| Compound | Case | Method | Remark | Result |
|---|---|---|---|---|
| Si(100)(2×1) with two F atoms per dimer (one on each Si) | etch step (*Si)2(*SiF)SiF + HF(g) → (*Si)(*SiF)SiF2 + *SiH (HF breaking the Si-Si back bond; doped with P; P in place of a subsurface Si, two bonds from the site), 1.18 nm² supercell | rev-vdW-DF2//r2SCAN+rVV10 | not checked against measurements; a state is metallic, and so sensitive to the k-mesh | adsorption energy before reaction (negative if bound) -0.38 eV; reaction energy (from the separated reactants to the product, at the best site found) -0.67 eV |
| trimethylsilylated α-cristobalite SiO2(101) with 2.4 OSiMe3 and 2.4 OH per nm² | etch step (*O)Si(CH3)3 + HF(g) → (*O)SiF(CH3)2 + CH4(g) (HF replacing CH3), surface unit cell of 1.63 nm² | rev-vdW-DF2//r2SCAN+rVV10 | not checked against measurements | adsorption energy before reaction (negative if bound) -0.35 eV; reaction energy (from the separated reactants to the separated products) -1.69 eV; reaction energy (from the separated reactants to the separated products, at the best site found) -1.96 eV; reaction energy (from the separated reactants to the adsorbed products, before desorption) -1.85 eV |